Q: What does HSEsol give for a sheet of BiSbSTe2?
A: The calculated smallest direct gap is 1.424 eV.

Q: What does DFT-PBE give for ZrMg4Sr [P-6m2]?
A: The calculated band gap is 0.00 eV.

Task: estimate the DFT-PBE result for OsPAs [Pmn21] (at 8 GPa).
Answer: longest distance from Os to its first shell of neighbours 2.502 Å and change in volume -3.877 %

Q: What does TPSS give for TiNbTaHfO8 [Cmm2]?
A: The volume is 11.9 Å³/atom.

Q: What does PET-OMat-S (machine-learned potential) give for Ni2CoPtSi8 [P4mm]?
A: The energy of formation is -0.40 eV/atom.

Q: What does MACE-MPA-0 (machine-learned potential) give for Pt3SrO6 [Cmmm]?
A: The energy of formation is -1.17 eV/atom.

Q: What does PW91 give for Nb2ScAgO7 [I-4m2] (at 2.5 GPa)?
A: The volume is 14.1 Å³/atom.

Q: What does DFT-r2SCAN give for Zn2Hg2CdTe5 [Imm2] (uniaxial strain ∥ [100]: +0.75%)?
A: The energy relative to the unstrained cell is 0.273 meV/atom and the uniaxial stress, positive in tension is 0.359 GPa.

Q: What does DFT-PBEsol give for NbZrPbSnO6 [P4mm] (at 5 GPa) (remark: doubtful)?
A: The density of states within about 0.2 eV of the Fermi level is 0.198 states/eV per atom.

Task: estimate the rev-vdW-DF2 result for ordered PbS0.375Se0.625 [Pm] ((001) biaxial strain, ε = -0.8%).
Answer: lattice constant a 4.271 Å, lattice constant b 8.541 Å, lattice constant c 12.23 Å, density 7.998 g/cm³, mean distance to the nearest neighbour 3.002 Å and shortest distance from Pb to its first shell of neighbours 2.977 Å

Task: estimate the DFT-PBEsol result for GaIn3Te2Se2 [F222] (uniaxial strain ∥ [001]: -1%).
Answer: energy relative to the unstrained cell 0.516 meV/atom and uniaxial stress, positive in tension -0.458 GPa

Q: What does DFT-PBEsol give for Ca2RuO4 [Cmce] (+2% biaxial strain in the (001) plane, other dimensions held)?
A: The net moment is 0.18 μB/atom.

Task: estimate the DFT-PBEsol result for NbMo3 [Cmmm] (-2% uniaxial strain along [010]).
Answer: volume 15.7 Å³/atom

Q: What does SCAN give for Li6HgO4 [P42/nmc]?
A: The mean electron mass is 0.58 m_e.

Q: What does GFN1-xTB (tight binding) give for Ga7PAs5Sb [R3m] (remark: without LO-TO splitting)?
A: The top optical phonon is 316 cm-1.

Q: What does PET-OMat-S (machine-learned potential) give for Li7NbO6 [R3]?
A: The volume is 9.5 Å³/atom.

Q: What does DFT-PBE give for a sheet of TaS2?
A: The work function is 5.02 eV.

Task: estimate the DFT-r2SCAN result for NiCoGeSi [Pmc21].
Answer: density of states within about 0.2 eV of the Fermi level 0.292 states/eV per atom

Task: estimate the vdW-DF-cx result for InScGe [F-43m].
Answer: calculated band gap 0.00 eV

Q: What does SevenNet-l3i5 (machine-learned potential) give for AlAgSb4O12 [P2/m]?
A: The bulk modulus is 125 GPa.

Task: estimate the DFT-r2SCAN result for CrLuBa3O6 [R-3c].
Answer: largest spin moment on one atom 2.840 μB

Q: What does DFT-PBEsol give for AgAuBr2 [R3m]?
A: The lattice constant a is 4.407 Å, the density is 6.699 g/cm³ and the mean distance to the nearest neighbour is 2.631 Å.

Task: estimate the DFT-PBEsol result for K2PdC2 [P-3m1].
Answer: static permittivity 11.3

Q: What does PBE+U give for FeAgF3 [Pnma]?
A: The largest spin moment on one atom is 3.770 μB.